Calculated properties

Ga2TeSeCl2 [P21], gap: HSE06, wavelength: 193, period: 100, width: 30, height: 150 by Meep, on r²SCAN with the gap of HSE06 → WGP extinction ratio at λ = 193 nm 32.4 dB, transmittance of the wire-grid polarizer at 193 nm 26 %
trimagnesium dinitride [Ia-3], gap: HSE06, wavelength: 193, period: 100, width: 30, height: 150 by an index that was given by hand (remark: with an index that was given by hand) → WGP extinction ratio at λ = 193 nm 46.7 dB, transmittance of the wire-grid polarizer at 193 nm 28 %, index of refraction of the film at 193 nm 2.23, film extinction coefficient at 193 nm 1.12
mercury thioindate [I-4] by Meep, on r²SCAN+rVV10 with the gap of HSE06 → WGP extinction ratio at λ = 193 nm 34.5 dB, transmittance of the wire-grid polarizer at 193 nm 23 %
In2Ga2TeSe3Cl4 [P1] by Meep, on r²SCAN with the gap of HSE06 → WGP extinction ratio at λ = 193 nm 41.3 dB, transmittance of the wire-grid polarizer at 193 nm 26 %
TaKSb2O6 [Pa-3] by Meep, on r²SCAN with the gap of HSE06 → WGP extinction ratio at λ = 193 nm 37.4 dB, transmittance of the wire-grid polarizer at 193 nm 28 %
MoPb3O6 [Pnma], gap: G0W0, wavelength: 193, period: 100, width: 30, height: 150 by Meep, on r²SCAN with the gap of G0W0@r²SCAN → WGP extinction ratio at λ = 193 nm 36.2 dB, transmittance of the wire-grid polarizer at 193 nm 21 %
In4HgTe3 [P2/c] by Meep, on r²SCAN+rVV10 → WGP extinction ratio at λ = 193 nm 8.9 dB, transmittance of the wire-grid polarizer at 193 nm 24 %
Ga3In3TeSe5Cl6 [P1] by Meep, on r²SCAN with the gap of HSE06 → WGP extinction ratio at λ = 193 nm 46.1 dB, transmittance of the wire-grid polarizer at 193 nm 27 %
ScMn3O6 [P1] by Meep, on r²SCAN with the gap of HSE06 → WGP extinction ratio at λ = 193 nm 42.3 dB, transmittance of the wire-grid polarizer at 193 nm 26 %